Computed values

Mo3VTe8 in Imm2 | v2-sregTM | average DOS within approximately ±0.4 eV of the Fermi level 0.375 states/eV per atom | DOS spin polarization near EF -12.35 % | maximum local spin moment 0.906 Bohr magnetons
Ca2Zn7Al in P-4m2, neutral Ca interstitial, 30-atom cell | DFT-PBEsol | average DOS within approximately ±0.4 eV of the Fermi level 0.416 states/eV per atom
Mg2ScPd3 in P4/mmm, neutral Pd vacancy (next to 8 Mg and 6 Pd), 48-atom cell | MS-PBEl | average DOS within approximately ±0.4 eV of the Fermi level 0.423 states/eV per atom
YZn6Ga2 in P4/mmm | DFT-r2SCAN | average DOS within approximately ±0.4 eV of the Fermi level 0.221 states/eV per atom
NbSiSb in P4/nmm, Bi_Sb, substituted fraction x = 1/8 | LDA (VWN) | average DOS within approximately ±0.4 eV of the Fermi level 0.251 states/eV per atom
Hf2NbTi2C5 in R-3m, neutral Ti vacancy, 40-atom cell | DFT-HSE06 | average DOS within approximately ±0.4 eV of the Fermi level 0.181 states/eV per atom
δ-tungsten mononitride in P-6m2, Cd_W, substituted fraction x = 1/18 | HSE12s | average DOS within approximately ±0.4 eV of the Fermi level 0.303 states/eV per atom
gamma-CuTi-type TiAg, Sn_Ti, substituted fraction x = 1/16 | SOGGA | average DOS within approximately ±0.4 eV of the Fermi level 0.601 states/eV per atom
zinc-blende FeN in F-43m | DFT (LDA) | average DOS within approximately ±0.4 eV of the Fermi level 0.697 states/eV per atom
Mg4Pd2GaAl in P-6m2, In_Pd (next to 3 Al and 8 Mg), substituted fraction x = 1/8 | DFT-HSE06 (remark: doubtful) | average DOS within approximately ±0.4 eV of the Fermi level 0.209 states/eV per atom
Zr3GeN2 in P63/mmc, Mo substituting for Zr (3-fold site), 1 in 18 | DFT-PBEsol | average DOS within approximately ±0.4 eV of the Fermi level 0.353 states/eV per atom
Nb9Te16Se2 in P1, closely spaced impurity pair | DFT-HSE06 | average DOS within approximately ±0.4 eV of the Fermi level 0.344 states/eV per atom
HfTiSe2Te2 in P3m1, I_Te (site 2 of 4), substituted fraction x = 1/12 | HSE06+D3(BJ) | average DOS within approximately ±0.4 eV of the Fermi level 0.318 states/eV per atom
ZrTaCo4 in F-43m, Hf_Zr, substituted fraction x = 1/4 | DFT-HSE06 | average DOS within approximately ±0.4 eV of the Fermi level 0.513 states/eV per atom | DOS spin polarization near EF 37.24 % | M_tot per cell 21.9 Bohr magnetons | maximum local spin moment 1.896 Bohr magnetons
W13Cr3 in Amm2, Ti_W (site 2 of 7), substituted fraction x = 1/26 | DFT-PBEsol | average DOS within approximately ±0.4 eV of the Fermi level 0.551 states/eV per atom
Mo3Al2C in P4_132, Cd_Mo, substituted fraction x = 1/12 | WC | average DOS within approximately ±0.4 eV of the Fermi level 0.604 states/eV per atom
Y2Au2In in P4/mbm | GAM | average DOS within approximately ±0.4 eV of the Fermi level 0.646 states/eV per atom
Ta3VFe4P4 in Pm | optB86b-vdW | average DOS within approximately ±0.4 eV of the Fermi level 0.545 states/eV per atom
Zr2Nb2CN in P4mm, Hf_Zr (next to 1 N), 5.56% Hf-doped | DFT-r2SCAN | average DOS within approximately ±0.4 eV of the Fermi level 0.625 states/eV per atom
La2RhPtP2 in P3m1, neutral Va_La, 54-atom supercell | DFT (LDA) | average DOS within approximately ±0.4 eV of the Fermi level 0.515 states/eV per atom
La3P2S in P-3m1, neutral Va_La (next to 3 P and 3 S), 54-atom supercell | DFT (LDA) (remark: doubtful) | average DOS within approximately ±0.4 eV of the Fermi level 0.219 states/eV per atom
Sr2MgGa3Al4 in C222, Ba substituting for Sr, 1 in 6 | BEEF-vdW | average DOS within approximately ±0.4 eV of the Fermi level 0.284 states/eV per atom
Y2Cu3AlGa in Cm | r²SCAN+SOC | average DOS within approximately ±0.4 eV of the Fermi level 0.520 states/eV per atom | mixing energy relative to Y2Cu3Ga2 and Y2Cu3Al2 in the C2/m structure 3.752 meV atom⁻¹
FeIr2Ga4 in C2/m | DFT-HSE06 | average DOS within approximately ±0.4 eV of the Fermi level 0.253 states/eV per atom | DOS spin polarization near EF -23.84 % | maximum local spin moment 3.116 Bohr magnetons